* Au4Zn(0001) surface in R-3m, 11.4 Å film: HSE06 density of states within about 0.2 eV of the Fermi energy 0.229 states/eV per atom
* Rb4KF5 in I4/m: r²SCANh calculated largest gap near EF 7.387 eV, calculated energy separation between the highest filled and lowest empty states 7.387 eV
* Cs2Pb2I3Br3 in Pmc21: revTPSS (remark: doubtful: it includes the strain energy of another functional's geometry) mixing energy relative to CsPbBr3 and CsPbI3 in the Pnma structure 10.85 meV per atom
* Co4PtNi4(110) surface in I4/mmm, 15.9 Å film: r2SCAN WF 4.65 eV
* Pb5CdS3Se3 in Pmm2: optB88-vdW calculated largest gap near EF 0.324 eV, calculated energy separation between the highest filled and lowest empty states 0.324 eV
* MnPtCuAl(110) surface in F-43m, 10.6 Å film: r2SCAN density of states within about 0.2 eV of the Fermi energy 0.400 states/eV per atom, DOS spin polarization near EF -15.08 %, largest local spin magnetic moment μ_spin 4.303 Bohr magnetons
* Ni2GaP, film, in (010) orientation,, about 8 Å thick (on the ordered crystal's own axes): r2SCAN WF 4.87 eV
* Ag7Cu3 in P4/mmm, (110) surface, 6.0 Å film: r²SCAN+rVV10 WF 4.42 eV
* Au3Cu in R-3m, (11-20) surface, 4.3 Å film: r2SCAN avg. NN distance rNN 2.661 angstrom, height difference between the highest and lowest nuclei in the film 2.830 angstrom, shortest interatomic distance 2.417 angstrom
* Fe3Al in Fm-3m: PBEsol+DMFT largest long-lived d-shell local moment in the paramagnetic state 2.209 Bohr magnetons, max. instantaneous d moment 2.537 Bohr magnetons
* chalcopyrite silver gallium telluride, Lu-for-Ag substitution (Lu_Ag), 1 in 8: r²SCAN+SOC (remark: doubtful) ΔE_sub -0.37 eV
* MnRh5Cu2 in I4/mmm: HSE06 magnetic moment per atom 0.40 μB/atom
* Rh2Pt4In7Sn in Pm: PBEsol calculated VBM–CBM gap 0.00 eV
* Hf2Se3 in R-3, S substituting for Se, 16.7% S: TM density of states within about 0.4 eV of the Fermi energy 0.420 states/eV per atom
* Ir3Ni5Si8 in Cm, Ru substituting for Ir (6-fold site), 1 in 6: HSE06 density of states within about 0.4 eV of the Fermi energy 0.136 states/eV per atom
* VSe2H, neutral H vacancy defect (Va_H) in a sheet, 48-atom cell: HISS calculated largest gap near EF 1.966 eV, calculated energy separation between the highest filled and lowest empty states 1.966 eV, cell spin magnetic moment 1 Bohr magnetons, largest local spin magnetic moment μ_spin 0.962 Bohr magnetons
* lanthanum orthoantimonate(001) surface in C2/c, 4.1 Å film: optB88-vdW calculated VBM–CBM gap 2.20 eV
* ScCoFeGe2 in I-4m2: PBEsol atomic volume 14.5 Å^3/atom
* GaAl2P2As in Cm: r2SCAN calculated largest gap near EF 1.818 eV, calculated energy separation between the highest filled and lowest empty states 1.818 eV
* Cu2HgSnTe4 in I-42m, Co substituting for Hg, 1 in 4: PBEsol (remark: doubtful) ΔE_sub 0.90 eV
* ScIBr in P21/m, S-for-Br substitution (S_Br), 1 in 8: rVV10 density of states within about 0.4 eV of the Fermi energy 0.758 states/eV per atom
* Pd5Sn(110) surface in Cmme, 6.8 Å film: BEEF-vdW WF 5.16 eV
* Sc4SiSe3 in I4/mmm, neutral Si vacancy defect (Vac_Si), 32-atom cell: HSE06 density of states within about 0.4 eV of the Fermi energy 0.392 states/eV per atom
* CsRbPb2Bi2(010) surface in Imm2, 7.0 Å film: PBEsol surface energy 0.21 J/m²